Simulation summary

rhombohedral CaVC2O6 (R-3, rhombohedral) | r2SCAN+U | site moments (V): 2.29 μB
tetragonal GaPt7Ca2P3 (I-4m2, tetragonal) | r²SCAN | width of hyperbolic range: 0.00 eV | mean interband ε2 from 800 to 2500 nm: 31
monoclinic silver sulfite (P21/c, monoclinic) | r²SCAN | electron density of states mass: 4.7 m_e | effective density of conduction states at 300 K: 2.6e+20 per cm³ | distance to the next conduction band: 0.13 eV | hole mass: 1.9 m_e | hole density of states mass: 3.0 m_e | effective density of valence states at 300 K: 1.3e+20 per cm³
Cs2AgBr7 (I4/mmm) | r2SCAN+rVV10 | electron density of states mass: 1.9 m_e | effective density of conduction states at 300 K: 6.6e+19 per cm³ | distance to the next conduction band: 0.00 eV | hole mass: 0.11 m_e | hole density of states mass: 0.22 m_e | effective density of valence states at 300 K: 2.6e+18 per cm³
triclinic MoSeS3Cl (P-1, triclinic) | HSE06 | calculated band gap: 2.2 eV
cubic perovskite PaBaO3 | HSE06 | calculated band gap: 1.5 eV
orthorhombic Fe4OF7 (Cmc21, orthorhombic) | r2SCAN+U | shear modulus: 35.2 GPa | Young's modulus: 95.6 GPa | Poisson ratio: 0.36 | density: 4.29 g/cm³ | hydrostatic bulk modulus: 111 GPa | universal anisotropy index: 2.8
hexagonal CuTmSi (P63/mmc, hexagonal) | r²SCAN (remark: metallic, and in good metals electrons carry most of the heat) | bulk over shear modulus: 1.62 | longitudinal sound speed: 4.87 km/s | transverse sound speed: 2.83 km/s | mean sound speed: 3.14 km/s | Debye temperature: 359 K | minimum lattice thermal conductivity: 0.86 W/(m K)
cubic V4SbTe8 (F-43m, cubic) | r2SCAN+rVV10 | mean Bader basin volume (V): 12.2 Å³ | mean Bader basin volume (Sb): 30.7 Å³ | mean Bader basin volume (Te): 35.5 Å³
La3ZnO (Pm-3m) | r2SCAN+rVV10 | elastic constant (C11): 134 GPa | elastic constant (C12): 36.9 GPa | elastic constant (C44): 29.9 GPa
triclinic C11H12ClF3N2O2RuS (P-1, triclinic) | r2SCAN+rVV10 | energy of formation: -0.4 eV/atom
tetragonal BiPd12Y3 (P4/mmm, tetragonal) | r²SCAN (remark: metallic, and in good metals electrons carry most of the heat) | bulk over shear modulus: 2.48 | longitudinal sound speed: 4.50 km/s | transverse sound speed: 2.31 km/s | mean sound speed: 2.58 km/s | Debye temperature: 298 K | minimum lattice thermal conductivity: 0.76 W/(m K)
C16H26Cu2N4O12 (P-1) | r2SCAN+rVV10 | bulk modulus: 20 GPa
monoclinic C12H16S2 (Pc, monoclinic) | r2SCAN+rVV10 | mean Bader charge (C): -0.11 e | mean Bader charge (H): 0.03 e | mean Bader charge (S): 0.40 e
orthorhombic CuCo2La2 (Immm, orthorhombic) | r²SCAN | mean Bader basin volume (La): 22.9 Å³ | mean Bader basin volume (Co): 18.0 Å³ | mean Bader basin volume (Cu): 18.1 Å³
tetragonal Bi2GaNi7As2 (I4/mmm, tetragonal) | r²SCAN | field gradient Vzz (Ga): -0.95 ×10²¹ V/m² | field gradient's asymmetry (Ga): 0.00 | quadrupole coupling size (Ga): 3.91 MHz | highest NQR line (Ga): 1.95 MHz | field gradient Vzz (Bi): 18.3 ×10²¹ V/m² | field gradient's asymmetry (Bi): 0.00
hexagonal ordered Sr0.5Ca0.5Pd2Ge (P-6m2, hexagonal) | r²SCAN | colour CIELAB (L*): 74 | colour CIELAB (a*): 5 | colour CIELAB (b*): 8 | colour CIELAB (C*): 9
tetragonal Al8Fe4Mg (I4/mmm, tetragonal) | r²SCAN | shear modulus: 72.5 GPa | Young's modulus: 178 GPa | Poisson ratio: 0.22 | density: 4.13 g/cm³ | hydrostatic bulk modulus: 108 GPa | universal anisotropy index: 0.55
triclinic BaZrI6O18 (P-1, triclinic) | r²SCAN | nearest neighbours (I–O): 1.78 Å | nearest neighbours (Zr–O): 2.06 Å | nearest neighbours (Ba–O): 2.71 Å
monoclinic Fe2AgSrCl8 (C2/m, monoclinic) | r2SCAN+U+rVV10 shifted to the HSE06 gap | refractive index at 589 nm (along b): 1.57 | refractive index at 589 nm (at 46° from c): 1.78 | refractive index at 589 nm (at 16° from a): 2.25
FrCmS2 (R-3m) | r2SCAN+rVV10 | electron mass (in the ab plane): 0.47 m_e | electron mass (along c): 0.61 m_e
trigonal Mo2GaTlO8 (P-3m1, trigonal) | r²SCAN | mean electron mass: 3.20 m_e
Sr2VWO6 (C2/m) | r2SCAN+U | gap slope with pressure: 2.5 meV/GPa | calculated gap slope with log volume: -0.43 eV | calculated least direct gap slope with log volume: -0.76 eV | log moment slope with log volume: 0.34 | hydrostatic bulk modulus: 173 GPa
orthorhombic CuSbOTe (Pbcm, orthorhombic) | r²SCAN | states at the Fermi level per eV per atom of its element (Cu 3d): 0.034 | states at the Fermi level per eV per atom of its element (Sb 5s): 0.005 | states at the Fermi level per eV per atom of its element (Sb 5p): 0.019 | states at the Fermi level per eV per atom of its element (O 2p): 0.005 | states at the Fermi level per eV per atom of its element (Te 5s): 0.001 | states at the Fermi level per eV per atom of its element (Te 5p): 0.084